Calculated properties

* reactant complex of the gas-phase ligand exchange Cu(iPr-amd) + SiH(CH3)3 → CuH + Si(CH3)3(N(C(CH3)(NCH(CH3)2))(CH(CH3)2)), singlet; iPr-amd: N,N'-diisopropylacetamidinate: ωB97X-D3(BJ) d(Si–N) for the bond formed by the reaction 3.91 angstrom, Mayer bond order (MBO) of the Si–N bond created during the reaction 0.00
* surface reaction Rh(cyclo[CCHCHCHCH])(CH2CHCHCH2)_ads → Rh(CH2CHCHCH2)_ads + cyclo[CCHCHCHCH]_ads on Rh(100): RPBE//rev-vdW-DF2 (remark: an adsorbate's ring lies on the surface, and has nearly left its metal) transition-state energy relative to the adsorbed reactant 0.79 eV
* Si0.5Ge0.5(100)-(2×1), with one H on each dimer atom, then modified (added O: 0.8 per nm²), recoil ejection of SiO from the surface, kick along the outward normal to the group SiO as a whole with ligands that it shared with its neighbours, which has 3 Si-Ge and 1 O-Si bonds to the surface and whose Si lies 2.83 Å below the highest atom, 1.22 nm² cell at 0 K, one trajectory after a recoil of 10.31 eV: r2SCAN molecular dynamics potential energy gain after 8.09 fs 1.38 eV, potential energy gain after 16.82 fs 3.40 eV, potential energy gain after 27.3 fs 4.96 eV, potential energy gain after 40.8 fs 5.83 eV, potential energy gain after 54.3 fs 6.53 eV, potential energy gain after 70.8 fs 7.03 eV
* amorphous 1:3:2 indium-gallium-zinc oxide, Ga atom (bonded to 4 O; 3.44 Å from the defect) at an O vacancy holding one H (charge +1; as H on metal; the missing O was bonded to 3 Ga; nearest metals Ga at 1.8 Å, Ga at 1.8 Å, Ga at 3.3 Å, Ga at 3.4 Å and Ga at 3.4 Å): DFT-r2SCAN (remark: such values missed their lab check; a learned potential made the glass) C_Q (e²qQ/h) of ⁷¹Ga 23.4 MHz, electric-field-gradient (EFG) asymmetry η 0.51
* bare (110) facet of InP, etch step *PH2 + *PH → *P + PH3(g) (PH3 forming from PH2 and a neighbouring PH; once the site has reacted with 3 HBr), simulation cell with a 1.47 nm² cross-section parallel to the surface: HSE06-D3(BJ)//r2SCAN+rVV10 (remark: not checked against measurements; the initial surface may have a lower form; the reference surface relaxed to a lower form) surface reaction energy before product desorption 0.67 eV
* gas-phase protolysis TaH(NH2)2Cp2 + NH3 → Ta(NH2)3Cp2 + H2: r2SCAN-D4//ωB97X-D3(BJ) (remark: the same calculation in ωB97M-V missed its lab check on activation energies) activation enthalpy at 298 K relative to the separated reactants on the singlet surface 71.2 kJ/mol
* MoO2(acac)2 adsorbed on Mo(321) precovered with 1.2 acac per nm², 1.67 nm² cell, acac: acetylacetonate: r2SCAN+rVV10//rev-vdW-DF2 (remark: the same calculation in rev-vdW-DF2 missed its lab check on clean surfaces) energy of adsorption (negative = exothermic) -7.00 eV
* zero-bias junction of FE Hf0.5Zr0.5O2(001) (Pca2_1) with Ti-terminated TiN(111) on both sides, 8 cation planes thick, ordered alloy, rock-salt TiN strained to fit the film, abrupt single-domain model, polarization counted from cubic fluorite, with W in place of all the outermost cations and 1 O added for each outermost cation at its top interface, at the bottom electrode: PBEsol with a finer k-mesh on r2SCAN+rVV10 geometries (remark: the same calculation in r2SCAN+rVV10 missed its lab check; sensitive to spin; includes any change in the interface's bonding) switching-induced shift of the electron injection barrier (P away from minus toward the electrode) 0.62 eV